Simulation summary

compound  system  method  remark  log10 of the backward rate constant in s⁻¹ (300 °C, per site at unit coverages)
reaction Ir(MeCp)* + O* → Ir(cyclo[C(CH2)CHCHCHCH])* + OH* on Ir(100)  -  harmonic transition-state theory on r2SCAN+rVV10//rev-vdW-DF2  the same calculation in rev-vdW-DF2 missed its lab check on barriers; an adsorbate's ring lies on the surface, and has nearly left its metal  -0.8
*Al(CH3CH(CH2)CH3)2 + *RuF5 → *Al(CH3CH(CH2)CH3)2F + *RuF4 step over the Al–Ru-terminated RuAl (110) facet  -  harmonic transition-state theory on optB88-vdW//rev-vdW-DF2  the same calculation in rev-vdW-DF2 missed its lab check on barriers  -2.7
reaction NiCp(NO)* + H* → Ni(NO)* + CpH* on Al-terminated Ni2Al3(10-11)  -  harmonic transition-state theory on RPBE//rev-vdW-DF2  a ligand is bound by another atom than usual; probably too high; only an estimate, as no saddle converged  -6.5
the reaction Al(CH3)2* + NiCl2* → Al(CH3)2Cl* + NiCl* on Ni(111)  -  harmonic transition-state theory on r2SCAN+rVV10//rev-vdW-DF2  the same calculation in rev-vdW-DF2 missed its lab check on barriers; a bond is so stretched that an adsorbate may be little more than its pieces; a pose with a barely broken bond is lower; only an estimate, as no saddle converged  11.7
reaction Co(tmeda)Cl2* → CoCl2* + tmeda* on Si-terminated CoSi2(111)  tmeda: tetramethylethylenediamine  harmonic transition-state theory on RPBE//rev-vdW-DF2  a lower minimum than the products' lies just after the saddle  4.7
the reaction O2* → 2 O* on Rh(111) precovered with 9.9 O per nm²  1.01 nm² cell  harmonic transition-state theory on RPBE//rev-vdW-DF2  the layer rearranges into a higher form than its reference, and a lower one may exist; the search may have missed a lower arrangement of the layer  -2.8
reaction Al(CH3)* → Al* + CH3* on Al-terminated Al3Ti(110) precovered with 5.7 Al(CH3) per nm²  supercell area of 1.4 nm²  harmonic transition-state theory on RPBE//rev-vdW-DF2  the layer rearranges into a lower form than its reference; the layer has a lower arrangement that the search missed; the barrier may be too high, as the path starts above the reactants' lowest state; the saddle has no imaginary mode on a rigid slab; the search may have missed a lower arrangement of the layer  7.2
splitting of surface-bound CH2CHCHC into surface-bound CHCHCHC and one hydrogen adatom on the nickel/silicon-terminated (010) face of NiSi (b the shortest axis, c the longest)  -  harmonic transition-state theory on r2SCAN+rVV10//rev-vdW-DF2  the same calculation in rev-vdW-DF2 missed its lab check on barriers; the surface itself rearranges  4.4
RuO(chd)* → Ru(chd)* + O* step on the (10-11) facet of Ru  chd: 1,3-cyclohexadiene  harmonic transition-state theory on r2SCAN+rVV10//rev-vdW-DF2  the same calculation in rev-vdW-DF2 missed its lab check on barriers; an adsorbate's ring lies on the surface, and has nearly left its metal  6.8
BH3* → BH2* + H* on Mo(110) precovered with 10.7 O/nm²  supercell area of 1.12 nm²  harmonic transition-state theory on optB88-vdW//rev-vdW-DF2  the same calculation in rev-vdW-DF2 missed its lab check on clean surfaces' barriers; the layer rearranges into a higher form than its reference, and a lower one may exist; the layer rearranges into a lower form than its reference; the layer has a lower arrangement that the search missed  10.1
reaction Ru(CO)2* → Ru(CO)* + CO* on Ru/Si-terminated CsCl-type RuSi(110) precovered with 8.2 SiCl per nm²  supercell area of 0.97 nm²  harmonic transition-state theory on optB88-vdW//rev-vdW-DF2  the same calculation in rev-vdW-DF2 missed its lab check on clean surfaces' barriers; the layer rearranges into a higher form than its reference, and a lower one may exist; the layer rearranges into a lower form than its reference; the layer has a lower arrangement that the search missed; the barrier may be too high, as the path starts above the reactants' lowest state; the surface itself rearranges; the search may have missed a lower arrangement of the layer; the layer is metastable; no saddle was found on the path  -15.5
SiH2I2* dissociation into SiHI2* and H* on the Si-terminated (112) surface of tetragonal WSi2 with 5.6 preadsorbed I atoms per nm²  supercell area of 1.24 nm²  harmonic transition-state theory on optB88-vdW//rev-vdW-DF2  the same calculation in rev-vdW-DF2 missed its lab check on clean surfaces' barriers; the surface itself rearranges; the layer rearranges into a higher form than its reference, and a lower one may exist; the layer has a lower arrangement that the search missed; the barrier may be too high, as the path starts above the reactants' lowest state; may include a further rebuilding of the surface; a lower path, on which other bonds change too, may exist  -4.5